First-principles data

According to PBEsol, PuIn3 (P4/mmm, No. 123) ((001)-plane biaxial strain: +2.4%, cell clamped out of plane) (remark: not the ground state) has a magnetic moment of 0.00 μB/atom.
At the PBEsol level, Gd2Pd6In (P-3m1, No. 164) (+1.5% uniaxial deformation along [0001]) shows a magnetic moment of 1.58 μB/atom.